Simulation summary

[harmonic transition-state theory on RPBE//rev-vdW-DF2] CH3Br_ads → CH3_ads + Br_ads on silicon-terminated Mo5Si3(110) (remark: the reactant is unbound in this method, so this means little): log10 k_fwd (s⁻¹) at 200 °C = 11.5, log10 k_fwd (s⁻¹) at 300 °C = 12.0, log10 k_fwd (s⁻¹) at 400 °C = 12.3
[harmonic transition-state theory on r2SCAN+rVV10//rev-vdW-DF2] reaction Al(N(CH3)2)2(acac)* → Al(N(CH3)2)2* + acac* on Al-terminated Ni2Al3(10-11), acac: acetylacetonate (remark: the same calculation in rev-vdW-DF2 missed its lab check on barriers; the saddle has no imaginary mode on a rigid slab): log10 k_fwd (s⁻¹) at 200 °C = 1.4, log10 k_fwd (s⁻¹) at 300 °C = 3.5, log10 k_fwd (s⁻¹) at 400 °C = 5.0, log10 of the reverse rate constant in s⁻¹ at 300 °C, per site at unit coverages = 4.6, log₁₀ of the surface reaction probability per collision from the gas phase at 300 °C = 0.0
[harmonic transition-state theory on rev-vdW-DF2] reaction chd* → cyclo[CH2CHCHCHCHCH]* + H* on Mo(110) precovered with 1.1 PhMe per nm², 1.75 nm² cell, chd: 1,3-cyclohexadiene (remark: this method missed its lab check on clean surfaces' barriers; may be too fast, as any rise to the separated fragments isn't counted): log10 k_fwd (s⁻¹) at 200 °C = 11.1, log10 k_fwd (s⁻¹) at 300 °C = 11.5, log10 k_fwd (s⁻¹) at 400 °C = 11.8
[harmonic transition-state theory on optB88-vdW//rev-vdW-DF2] reaction PH* → H* + P* on Al/Cu-terminated η2-CuAl(001) (axes b < c < a) (remark: the same calculation in rev-vdW-DF2 missed its lab check on barriers): log10 k_fwd (s⁻¹) at 200 °C = 8.2, log10 k_fwd (s⁻¹) at 300 °C = 9.0, log10 k_fwd (s⁻¹) at 400 °C = 9.6, log10 of the reverse rate constant in s⁻¹ at 300 °C, per site at unit coverages = 4.2